Calculated properties

r²SCAN+rVV10 run on Zr2Si (I4/mcm), (111) surface finished: surface energy per unit area = 2.42 J/m2
DFT (r2SCAN) run on ZnAl2Se2S2 (C2, no. 5), (1 0 -1) face finished: surface energy per unit area = 0.62 J/m2
DFT (r2SCAN) run on anti-Ruddlesden-Popper Sr4Sb2O, (0 0 1) face finished: surface energy per unit area = 0.42 J/m2
DFT (r2SCAN) run on Ag2ZnIn2S5 (C2), (20-1) surface finished: surface energy per unit area = 0.49 J/m2
DFT (r2SCAN) run on BaPd3Ag2 (Cmmm), (021) surface finished: surface energy per unit area = 1.10 J/m2
r²SCAN+rVV10 run on LaPdBi (F-43m, no. 216), (1 0 0) face (remark: may be polar) finished: surface energy per unit area = 1.05 J/m2
DFT (r2SCAN) run on SrGa2O4 (Ama2, no. 40), (0 1 0) face finished: surface energy per unit area = 1.21 J/m2
r²SCAN+rVV10 run on La2GaN3 (C2/c, no. 15), (1 0 -1) face finished: surface energy per unit area = 1.28 J/m2
DFT (r2SCAN) run on Cu2GeS3 (Imm2, no. 44), (0 1 1) face finished: surface energy per unit area = 0.47 J/m2
DFT (r2SCAN) run on SrLuCuSe3 (Cmcm, no. 63), (0 0 1) face finished: surface energy per unit area = 0.60 J/m2
r²SCAN+U+rVV10 run on VO2(M1), (0 1 1) face finished: surface energy per unit area = 0.67 J/m2
DFT (r2SCAN) run on CaPd3Sn2 (C2/m), (201) surface finished: surface energy per unit area = 1.02 J/m2